First-principles data

compound, system, theory, remark, result
gaseous MnCp(CO)(PH3), name: carbonyl(cyclopentadienyl)(phosphine)manganese, r2SCAN-D4//ωB97X-D3(BJ), not checked against measurements; a ground state's spin is unsure, vertical electron affinity 0.44 eV; adiabatic electron affinity 0.89 eV
gaseous TaEtCl, name: chloro(ethyl)tantalum, r2SCAN-D4//ωB97X-D3(BJ), "not checked against measurements; a ground state's spin is unsure; this method's vertical and adiabatic electronic energies are in an impossible order, so at least one is poor", vertical electron affinity 0.60 eV; adiabatic electron affinity 0.53 eV
gaseous OsO3F2, name: difluorotrioxoosmium, CCSD(T)//ωB97X-D3(BJ), not checked against measurements; a large triples correction, vertical electron affinity 3.37 eV
gaseous V(NtBu)H3, name: (tert-butylimido)trihydridovanadium, B2GP-PLYP-D3(BJ)//ωB97X-D3(BJ), not checked against measurements, vertical electron affinity 0.44 eV; adiabatic electron affinity 1.03 eV; anion vertical detachment energy 1.43 eV